Crystal; Space group; Theory; Remark; Formation energy [eV/atom]
trigonal Co6Pd; P-3m1; DFT-PBE; doubtful: it includes the strain energy of another functional's geometry; 0.08